{"compound": "a-Al2O3 with a surface OH coverage of 7.2 per nm²", "system": "reaction [C2H5S]* + Mo(CO)6 → [C2H5S]Mo(CO)5* + CO at a full inhibitor layer of ethanethiol (bound by EtSH + OH* → C2H5S* + H2O; 4.5 per nm²), less one molecule per cell,, lateral cell area: 1.11 nm²", "method": "r2SCAN+rVV10", "remark": "one patch of a glass that a learned potential made; the slab has a lower form", "transition-state Mo–S distance (reacting atoms) [Å]": 3.16, "transition-state Mo–C distance (reacting atoms) [Å]": 2.87}
{"compound": "a-Ta2O5 with a surface OH coverage of 4.7 per nm²", "system": "reaction [C4H9S]* + MoO2Cl2 → Cl* + [C4H9S]MoO2Cl at a full inhibitor layer of butanethiol (bound by BuSH + OH* → C4H9S* + H2O; 3.1 per nm²), lateral cell area: 1.27 nm²", "method": "r2SCAN+rVV10", "remark": "an unconfirmed saddle; one patch of a glass that a learned potential made; the slab has a lower form", "transition-state Mo–S distance (reacting atoms) [Å]": 2.36, "transition-state Cl–Ta distance (reacting atoms) [Å]": 3.09, "transition-state Mo–Cl distance (reacting atoms) [Å]": 2.59, "transition-state S–Ta distance (reacting atoms) [Å]": 3.13}